Computed values

Task: estimate the rVV10 result for tetragonal Al4IrCeSi2 (No. 123).
Answer: E_f -0.57 eV per atom